When the recoil ejection of HBr from the surface of HBr-modified monoclinic HfO2(-111) (6.9 HBr/nm², starting from the bare surface) (outward-normal kick to the whole HBr, not covalently bound to the surface, Br topmost, 1.31 nm² surface cell at 0 K) is calculated with r2SCAN molecular dynamics (remark: not checked against measurements), the threshold recoil energy is 0.301 eV and the ratio of the threshold recoil energy to the frozen-atom removal energy is 0.83.

We ran r2SCAN molecular dynamics on the recoil ejection of O from the surface of initially bare TiN(100) slab with O in place of N at 1.4 per nm² (PKA: O with 5 O–Ti bonds to the surface, depth from topmost atom: 0.14 Å, direction: outward normal, cell: 0.71 nm², temperature: 0 K) (remark: not checked against measurements) and found that its threshold recoil energy is 8.92 eV and its ratio of the threshold recoil energy to the frozen-atom removal energy is 1.12.

We ran r2SCAN molecular dynamics on the recoil ejection of WO from the surface of O/W(110) at a coverage of 1.2 atoms/nm² (kick along the outward normal to the group WO as a whole with ligands that it shared with its neighbours, which has 10 W-W and 2 O-W bonds to the surface and whose W lies 1.16 Å below the highest atom, 0.85 nm² cell at 0 K) (remark: this method missed its lab check on differences between elements' cohesive energies; the threshold for a recoil of one of its atoms alone could be quite different) and found that its threshold recoil energy (at which the W leaves as W) is 11.3 eV.

We ran r2SCAN molecular dynamics on the recoil ejection of Br from the surface of initially bare Mo(110), then modified (added Br: 10.7 per nm²) (kick along the outward normal to the Br atom, which has 1 Br-Mo bond to the surface and is outermost, 0.84 nm² cell at 0 K) (remark: this method missed its lab check on differences between elements' cohesive energies; the fragment may still share charge with the slab where its flight was stopped) and found that its threshold recoil energy is 2.40 eV and its ratio of the threshold recoil energy to the frozen-atom removal energy is 0.96.